Calculated properties

HSE06 gives Cu2HgGeSeTe3 (space group Cm) (remark: doubtful) a theoretical minimum vertical band gap of 0.365 eV.
N12-SX predicts that a 2D slab of ordered GeSe0.5Te0.5 (biaxially strained in plane by +1.5%) (remark: doubtful: it relaxed to a cell whose proportions differ from the given one's by over 8%) has a theoretical minimum vertical band gap of 1.425 eV, an E_strain of 2.240 meV atom⁻¹ and an average in-plane stress (tensile positive) of 0.631 N/m.
HSE06 gives bismuth sulphide (space group P-421c) a theoretical minimum vertical band gap of 1.989 eV and a median of the optical transition energies of 4.469 eV. In the lab, Bi2S3 (Pnma) shows a smallest direct gap of 1.7 eV (electrodeposited film).
LC-ωPBE gives scheelite-type lead tungsten oxide a theoretical minimum vertical band gap of 9.390 eV. When it is measured, the band gap is 3.9 eV (scheelite).
HSE06 predicts that Mg4TiSnO8 (space group P-1) (biaxially strained by -1% in the (001) plane) has a theoretical minimum vertical band gap of 4.358 eV.
HSE06 predicts that Cs2HgS2 (space group C2/m) has a theoretical minimum vertical band gap of 3.107 eV.
HSE06 gives ordered SnMgS0.5Se1.5 (space group P3m1) a theoretical minimum vertical band gap of 1.853 eV.
HSE12s predicts that Cd6ZrO8 (space group Fm-3m) (at 2 GPa) has a theoretical minimum vertical band gap of 1.902 eV.
HSE06+D3 gives LiYBr4 (space group P2/m) (+1% [010] uniaxial strain) a theoretical minimum vertical band gap of 4.349 eV, an E_strain of 0.345 meV atom⁻¹ and a σ_uniaxial (tensile > 0) of 0.372 GPa.
HSE06 predicts that Ca2AgBiSe4 (space group P2/m) has a theoretical minimum vertical band gap of 1.580 eV.
evGW0@r²SCAN gives Cs2PdS2 (space group Cmc21) ((100)-plane biaxial strain: -3.6%, cell clamped out of plane) a theoretical minimum vertical band gap of 2.968 eV.
PBEsol predicts that LiCa2AgCl6 (space group R3) (at 0.5 GPa) has a theoretical minimum vertical band gap of 3.688 eV.
HSE06 gives ordered Al2Zr0.5Hf0.5O5 (space group Amm2) a theoretical minimum vertical band gap of 6.762 eV.
PBEsol gives RaMgSbH (space group P3m1) a theoretical minimum vertical band gap of 1.913 eV.
r²SCAN+rVV10 gives C12H12N2Te2 (space group P-1) (at 6 GPa) a theoretical minimum vertical band gap of 1.237 eV.
HSE06 gives ordered Cd0.8Zn0.2S0.8Se0.2 (space group R3m) a theoretical minimum vertical band gap of 2.130 eV.
r²SCAN predicts that ordered LaIn0.25Ga0.75O3 (space group P-1) has a theoretical minimum vertical band gap of 4.174 eV.
LDA predicts that La3Al15Zr5O37 (space group Cc) (constrained to the La3Al15Ti5O37 lattice) (remark: doubtful: the cells may differ in a second way, such as a distortion that only some of them made, so their differences needn't come from the stated change) has a theoretical minimum vertical band gap of 3.704 eV.
HSE06 gives B-type scandium sesquioxide (space group C2/m) a theoretical minimum vertical band gap of 5.524 eV. Experiment gives Sc2O3 (bixbyite, Ia-3) a band gap of 6.3 eV.
r²SCAN predicts that Ba2ZnO3 (space group P-3m1) has a theoretical minimum vertical band gap of 2.804 eV.
HSE06@PBE predicts that YAuO2 (space group P63/mmc) has a theoretical minimum vertical band gap of 3.407 eV.
HSE06 predicts that NiSiS2Se (space group C2/m) (on the lattice of PdSiS2Se) has a theoretical minimum vertical band gap of 2.848 eV.
MS1 gives CaZnC2O6 (space group R-3) a theoretical minimum vertical band gap of 5.545 eV.
HSE06 gives ordered Ba1.5Sr0.5GeO4 (space group Amm2) (strained +3% in shear between [100] and [010]) a theoretical minimum vertical band gap of 4.421 eV, an E_strain of 2.277 meV atom⁻¹ and a shear stress τ of 1.701 GPa.
CAM-B3LYP gives RbKCuAs (space group P21/m) a theoretical minimum vertical band gap of 4.250 eV.
r²SCAN+D4 predicts that C16H15 (space group P-1) (at 0.5 GPa) (remark: doubtful: the cell isn't fully relaxed) has a theoretical minimum vertical band gap of 1.196 eV.
HSE12 gives KCuSe (space group P63/mmc) a theoretical minimum vertical band gap of 1.708 eV and a median of the optical transition energies of 5.902 eV.
Hartree-Fock gives Cs3NbO4 (space group Imm2) (+1.5% biaxial strain in the (001) plane) a theoretical minimum vertical band gap of 11.94 eV.
WC predicts that Sr2CdH6 (space group I4/mmm) (constrained to the Ba2CdH6 lattice) has a theoretical minimum vertical band gap of 2.430 eV.
HSE06+D3(BJ) gives Sb2TeSe2 (space group C2/m) a theoretical minimum vertical band gap of 0.324 eV.
r²SCAN+D3(BJ) gives C7H7BrN2S (space group P-1) (at 1 GPa) a theoretical minimum vertical band gap of 3.516 eV.
mBJ gives Tl6WO12 (space group R-3) a theoretical minimum vertical band gap of 1.365 eV.